Simulation summary

When a substrate-free brookite-type TiO2 film ((111) orientation, 4 cation layers) (indexed on a 9.2 × 5.4 × 5.1 Å cell, with 4 H2O taken up on each face per 74 Å² cell) is calculated with r²SCAN+rVV10 (remark: not checked against measurements), the surface stress along the 7.47 Å cell edge (tensile positive) is 0.09 N/m, the surface stress τ transverse to the 7.47 Å unit-cell edge (τ > 0 tensile) is 0.37 N/m and the magnitude of the shear component of the surface stress along the 7.47 Å axis is 0.07 N/m.